Calculated properties

When triclinic perovskite BiNiO3 is calculated with r²SCAN+U, the density is 8.87 g/cm³ and the energy above competing phases is 26 meV/atom. When Cs2WO4 (space group Pnma) is calculated with r²SCAN+rVV10, the density is 5.40 g/cm³, the energy above competing phases is -115 meV/atom and the cohesive energy is 5.45 eV/atom. When trigonal ordered Ba1.5Sr1.5Mn2CrO9 (space group P321) is calculated with r2SCAN, the density is 5.41 g/cm³, the energy above competing phases is 62 meV/atom and the cohesive energy is 5.34 eV/atom. Experiment gives RhSbSe (P213) a density of 8.56 g/cm³ (pyrite type, 298 K, ordered, X-ray density). When cubic RhSbSe (space group P213) is calculated with r²SCAN+rVV10, the density is 8.46 g/cm³, the energy above competing phases is -133 meV/atom and the cohesive energy is 4.42 eV/atom.